{"compound": "Sr2TlInBr5Cl", "space_group": "P1", "method": "HSE06", "remark": "doubtful: it includes the strain energy of another functional's geometry", "energy of mixing ΔE_mix (reference states: Sr2TlInBr6 and Sr2TlInCl6, both in space group R3) [meV atom⁻¹]": 0.561}
{"compound": "Br2 Cl4 In1 Sr2 Tl1", "space_group": "P1, #1", "method": "HSE06", "remark": "doubtful: it includes the strain energy of another functional's geometry", "energy of mixing ΔE_mix (reference states: Sr2TlInBr6 and Sr2TlInCl6, both in space group R3) [meV atom⁻¹]": 1.403}